crystal  space group  theory  result  lab value
bismuth oxyiodate  No. 14  r²SCAN  ε_inf 5.27  -
silicon dicarbodiimide  No. 81  r²SCAN  ε_inf 2.59  -
gallium(III) sulfide  No. 15  r²SCAN  ε_inf 5.57  Ga2S3 (γ, F-43m): electronic permittivity 5.8 (298 K, infrared reflectivity)
SrHgO2  R-3m  r²SCAN  ε_inf 3.55; lowest Γ-point optical vibrational wavenumber 94 cm⁻¹; highest phonon frequency at Γ with the non-analytical term correction 721 cm⁻¹  -
ScSeCl  Pmmn  r²SCAN  ε_inf 5.51  -
In2TeSe4  No. 87  r²SCAN  ε_inf 9.07  -
sodium orthovanadate  No. 4  r²SCAN  ε_inf 2.70; wavenumber of the softest optical phonon 79 cm⁻¹; highest phonon frequency at Γ with the non-analytical term correction 938 cm⁻¹; reciprocal effective permittivity for polarons (1/ε∞ − 1/ε0) 0.224  -
BaCaF4  Cmc21  r²SCAN  ε_inf 2.18; lowest Γ-point optical vibrational wavenumber 68 cm⁻¹; highest phonon frequency at Γ with the non-analytical term correction 511 cm⁻¹; average polar-mode frequency ⟨ω⟩ 105 cm⁻¹  -
YBi2Se4Cl  C2/m  r²SCAN  ε_inf 9.08  -
LiNbPtZn  No. 216  r²SCAN  ε_inf 24.63; lowest Γ-point optical vibrational wavenumber 174 cm⁻¹; highest phonon frequency at Γ with the non-analytical term correction 417 cm⁻¹  -
CrMn2P12  No. 15  r²SCAN  ε_inf 21.65; lowest Γ-point optical vibrational wavenumber 151 cm⁻¹; highest phonon frequency at Γ with the non-analytical term correction 532 cm⁻¹  -
PbBe2(PO4)2  No. 14  r²SCAN  ε_inf 3.03  -
TlBSe3  Cc  r²SCAN  ε_inf 7.75  -
monoclinic SiAs  C2/m  r²SCAN  ε_inf 9.47  -
magnesium fluoride  No. 12  r²SCAN  ε_inf 1.79  MgF2 (rutile, P42/mnm): electronic permittivity 1.9
Nd2TiO2Se3  Cmcm  r²SCAN  ε_inf 9.05; wavenumber of the softest optical phonon -97 cm⁻¹; highest phonon frequency at Γ with the non-analytical term correction 597 cm⁻¹; maximum principal refractive index n_max 3.37; max. principal BEC of Ti 8.77 e  -
K2HfTe3  P63/mcm  r²SCAN  ε_inf 8.43  -
LaCuAsI  P-3m1  r²SCAN  ε_inf 8.55; lowest Γ-point optical vibrational wavenumber -16 cm⁻¹; highest phonon frequency at Γ with the non-analytical term correction 210 cm⁻¹  -
NaCuThTeS2  No. 63  r²SCAN  ε_inf 5.83; lowest Γ-point optical vibrational wavenumber 35 cm⁻¹; highest phonon frequency at Γ with the non-analytical term correction 293 cm⁻¹  -
CsAgTe  No. 129  r²SCAN  ε_inf 6.00  -
HgTe2O5  P21  r²SCAN  ε_inf 5.09  -
GePS  No. 63  r²SCAN  ε_inf 7.37; lowest Γ-point optical vibrational wavenumber 65 cm⁻¹; highest phonon frequency at Γ with the non-analytical term correction 458 cm⁻¹; reciprocal effective permittivity for polarons (1/ε∞ − 1/ε0) 0.0303  -
KNa2B3O6  P-1  r²SCAN  ε_inf 2.31; wavenumber of the softest optical phonon 72 cm⁻¹; highest phonon frequency at Γ with the non-analytical term correction 1563 cm⁻¹; reciprocal effective permittivity for polarons (1/ε∞ − 1/ε0) 0.252  -
ZnIn2Br4  No. 4  r²SCAN  ε_inf 4.68  -
PTeI  No. 160  HSE06+D3  ε_inf 17.53; lowest Γ-point optical vibrational wavenumber 86 cm⁻¹; highest phonon frequency at Γ with the non-analytical term correction 345 cm⁻¹  -
LiCu2NbS4  P-42m  r²SCAN  ε_inf 5.83  -
magnesium pyrosulfate  No. 2  r²SCAN  ε_inf 2.27  -
boron arsenate  No. 218  r²SCAN  ε_inf 2.44; wavenumber of the softest optical phonon 114 cm⁻¹; highest phonon frequency at Γ with the non-analytical term correction 1105 cm⁻¹; Reststrahlen band width (Re ε < 0) within 770–1250 cm⁻¹ 184 cm⁻¹  -
Na5LuW4O16  C2/m  r²SCAN  ε_inf 2.86; lowest Γ-point optical vibrational wavenumber 31 cm⁻¹; highest phonon frequency at Γ with the non-analytical term correction 990 cm⁻¹  -
GaMoO4  C2/m  r²SCAN  ε_inf 6.69  -
Cs2TlBiF6  No. 225  HSE  ε_inf 2.57; lowest Γ-point optical vibrational wavenumber -72 cm⁻¹; highest phonon frequency at Γ with the non-analytical term correction 451 cm⁻¹  -
SrMg2In2N4  No. 8  r²SCAN  ε_inf 6.42; wavenumber of the softest optical phonon 78 cm⁻¹; highest phonon frequency at Γ with the non-analytical term correction 694 cm⁻¹; frequency of Sr vibrating in phase with its periodic images 119 cm⁻¹  -